Computed values

| Compound | Symmetry | Theory | Calculated band-gap energy [eV] |
|---|---|---|---|
| RbH2PO4 | P2_1/m | HSE06 hybrid DFT | 6.7 |